## As1 Na3 Sb2 Sr2 Yb1 [Amm2, orthorhombic]
DFT-HSE06 results
theoretical E$_{g}$ (direct): 1.55 eV
bandgap calculated with spin–orbit coupling (SOC): 1.26 eV
theoretical lowest direct energy gap with spin–orbit effects: 1.26 eV

## Na$_{2}$AsH [I4mm]
DFT-HSE06 results
theoretical E$_{g}$ (direct): 1.72 eV
bandgap calculated with spin–orbit coupling (SOC): 1.64 eV

## RbBeVSe$_{3}$ [Cmcm]
DFT-r2SCAN results
theoretical E$_{g}$ (direct): 0.39 eV

## PS [P21/c]
r2SCAN+rVV10 results
theoretical E$_{g}$ (direct): 2.62 eV

## Hf$_{3}$ZrO$_{8}$ [P-1]
DFT-HSE06 results
theoretical E$_{g}$ (direct): 5.58 eV
bandgap calculated with spin–orbit coupling (SOC): 5.51 eV
theoretical lowest direct energy gap with spin–orbit effects: 5.58 eV

## YTaPt$_{2}$Sn$_{2}$ [Pmn2$_{1}$]
DFT-r2SCAN results
theoretical E$_{g}$ (direct): 1.02 eV
bandgap calculated with spin–orbit coupling (SOC): 0.73 eV

## Ba$_{3}$ZnSi$_{2}$ [P2$_{1}$/c]
DFT-r2SCAN results
theoretical E$_{g}$ (direct): 0.66 eV

## SeF [P1]
r2SCAN+rVV10 results
theoretical E$_{g}$ (direct): 2.12 eV

## C$_{13}$H$_{11}$N$_{3}$OS [P-1]
DFT-HSE06 results
theoretical E$_{g}$ (direct): 3.79 eV
bandgap calculated with spin–orbit coupling (SOC): 3.73 eV

## Na$_{3}$TlAs$_{2}$ [Ibam]
DFT-HSE06 results
theoretical E$_{g}$ (direct): 1.60 eV
bandgap calculated with spin–orbit coupling (SOC): 1.58 eV
theoretical lowest direct energy gap with spin–orbit effects: 1.61 eV

## FeAsO$_{4}$ [Pmn2$_{1}$]
r2SCAN+U results
theoretical E$_{g}$ (direct): 2.57 eV

## Rb3AcF7 [Cm]
DFT-HSE06 results
theoretical E$_{g}$ (direct): 0.26 eV

## Pu$_{2}$TeF$_{4}$ [R-3m]
DFT-HSE06 results
theoretical E$_{g}$ (direct): 1.36 eV

## ZnCoF$_{5}$ [P2$_{1}$/c]
DFT-HSE06 results
theoretical E$_{g}$ (direct): 4.17 eV

## Cu$_{4}$PtO$_{5}$ [P2/m]
DFT-HSE06 results
theoretical E$_{g}$ (direct): 2.12 eV
bandgap calculated with spin–orbit coupling (SOC): 2.00 eV

## BaSnGe [P3m1]
DFT-HSE06 results
theoretical E$_{g}$ (direct): 0.13 eV
bandgap calculated with spin–orbit coupling (SOC): 0.00 eV

## LaAlF6 [R-3m]
DFT-HSE06 results
theoretical E$_{g}$ (direct): 8.75 eV
bandgap calculated with spin–orbit coupling (SOC): 8.65 eV

## CrPuO$_{6}$ [C2]
DFT-HSE06 results
theoretical E$_{g}$ (direct): 3.09 eV

## Cs$_{2}$CePm$_{2}$Se$_{6}$ [C2/m]
DFT-HSE06 results
remark: 4f levels left out
theoretical E$_{g}$ (direct): 2.15 eV

## SrPb$_{3}$Br$_{8}$ [R-3m]
r2SCAN+rVV10 results
theoretical E$_{g}$ (direct): 3.31 eV
bandgap calculated with spin–orbit coupling (SOC): 2.62 eV

## K$_{2}$NaYF$_{6}$ [Fm-3m]
DFT-HSE06 results
theoretical E$_{g}$ (direct): 8.58 eV
bandgap calculated with spin–orbit coupling (SOC): 8.57 eV

## Rb2MnCr2Se6 [C2/m]
DFT-HSE06 results
theoretical E$_{g}$ (direct): 0.72 eV

## CsAcO2 [P63/mmc]
DFT-HSE06 results
theoretical E$_{g}$ (direct): 4.18 eV
bandgap calculated with spin–orbit coupling (SOC): 3.93 eV
theoretical lowest direct energy gap with spin–orbit effects: 3.93 eV

## V$_{3}$MoO$_{6}$ [R3]
DFT-HSE06 results
theoretical E$_{g}$ (direct): 1.96 eV